Simulation summary

Compound & Symmetry & System & Theory & Remark & Substitutional energy [eV] \\
\hline
ordered Mg$_{0.25}$Cd$_{0.75}$Te & Amm2, #38 & zinc replacing cadmium (Zn$_{\mathrm{Cd}}$) (site 1 of 2), 1/12 substitution & LDA & doubtful: it includes the strain energy of another functional's geometry & 0.0 \\
Cr4 Mo1 Pt1 & F$\bar{4}$3m, #216 & iron replacing chromium (Fe$_{\mathrm{Cr}}$), 1/16 substitution & HSE06 & doubtful: the cell isn't fully relaxed & 0.2 \\
ordered CuIn$_{0.5}$Ga$_{0.5}$Te$_{2}$ & I$\bar{4}$2m, #121 & cadmium replacing indium (Cd$_{\mathrm{In}}$), 1/4 substitution & PBEsol & - & 0.1 \\
Sc2 Y1 & P$\bar{3}$m1, #164 & zirconium replacing yttrium (Zr$_{\mathrm{Y}}$), 1/9 substitution & r2SCAN+D3(BJ) & - & 0.0 \\
Co1 Fe6 Ge1 & R$\bar{3}$m, #166 & chromium replacing iron (Cr$_{\mathrm{Fe}}$) (next to 3 Co, 10 Fe and 1 Ge), 1/24 substitution & r2SCAN-L & doubtful: it includes the strain energy of another functional's geometry & 0.8 \\
Ag1 Au4 Mn1 & P4/mmm, #123 & molybdenum replacing manganese (Mo$_{\mathrm{Mn}}$), 1/4 substitution & MACE-MPA-0 (machine-learned potential) & not the ground state & 1.8 \\
As1 Hf2 Ni9 & P4/mmm, #123 & molybdenum replacing hafnium (Mo$_{\mathrm{Hf}}$), 1/8 substitution & r²SCAN & - & 2.4 \\
LaCuZr2N4 & P21/m & Zn substituting for Cu, 1 in 4 & r²SCAN & - & -0.3 \\